DFT results

r2SCAN run on CdSiP2 (cadmium silicon diphosphide) (I-42d, #122) finished: formation energy = -0.28 eV per atom; vs experiment: formation enthalpy -108.8 kJ/mol
rMS-RPBEl run on RbZnAs (P63/mmc) finished: formation energy = -0.41 eV per atom
TM run on V2Ru2CoNiPt2 (Pmmm), 1 + 1 superlattice (remark: doubtful: it includes the strain energy of another functional's geometry) finished: formation energy = -0.30 eV per atom
PET-OMAD-S (machine-learned potential) run on Ta2Mo3W3 (Pmmn), 2 + 2 superlattice finished: formation energy = -0.09 eV per atom
BEEF-vdW run on 2H-YCuO2 (P63/mmc) finished: formation energy = -2.49 eV per atom
RPA@r²SCAN run on MgYCuAs2 (P3m1, #156) finished: formation energy = -0.97 eV per atom
PET-OMat-S (machine-learned potential) run on NbCoSi (F-43m, #216) finished: formation energy = -0.60 eV per atom
PET-OMat-S (machine-learned potential) run on Ti4MnCr (Cmme, #67), superlattice period 2 + 2 finished: formation energy = -0.09 eV per atom
MACE-MPA-0 (machine-learned potential) run on Fe2CoPdNi4 (P4/mmm, #123), superlattice period 1 + 1 finished: formation energy = -0.05 eV per atom
HSE06 run on Ba3STe2 (P-3m1, #164) finished: formation energy = -2.10 eV per atom
r²SCAN+D3(BJ) run on ZrTaSeTe3 (P3m1, #156) finished: formation energy = -0.84 eV per atom
PBEsol run on MoAs (molybdenum monoarsenide) (P-6m2, #187) finished: formation energy = -0.29 eV per atom